Computed values

Compound & Symmetry & Case & Method & Remark & Result \\
\hline
monoclinic zirconia & P2$_1$/c, no. 14 & V$_{\mathrm{O}}$–Ti$_{\mathrm{Zr}}$, charge 0, spin 1, on the O site with 3 Zr at a mean 2.09 Å, about C1 symmetry, nucleus: O with 4 Zr at 2.10 to 2.28 Å, 4.92 Å from the atom with the most spin & r2SCAN on HSE06 geometries & the sign means little, as η is near 1 & electric quadrupole interaction constant eQV_zz/h of O-17 0.67 MHz \\
monoclinic gallium oxide & - & Ge$_{\mathrm{Ga}}$–Be$_{\mathrm{Ga}}$, charge +1, spin 1/2, on the Ga site with 4 O at a mean 1.84 Å and the Ga site with 4 O at a mean 1.84 Å, about C1 symmetry, nucleus: O with 1 Be at 1.60 Å and 2 Ga at 1.84 to 1.95 Å, 2.65 Å from the atom with the most spin & r2SCAN on HSE06 geometries & - & electric quadrupole interaction constant eQV_zz/h of O-17 4.97 MHz; integrated spin magnetization in the atom's Voronoi volume 0.057 electrons \\